Computed values

InSb (indium monoantimonide), film, in (110) orientation,, slab thickness of about 9 Å by SCAN => E_vac − E_VBM 4.70 eV
(100) tetragonal Nb3MoCN2 surface (I4mm, #107), 10.9 Å thick film by r²SCAN => E_surf 1.51 J/m^2
monoclinic Ga3SeS2 (C2/m, #12), atomically thin sheet, N = 3 layers by PET-OMat-S+D3(BJ) (machine-learned potential) => cleavage energy E_cl 0.28 J/m^2
monoclinic Bi2S2Se (P2/m, #10) by RPBE+D3 => formation enthalpy -0.41 eV atom⁻¹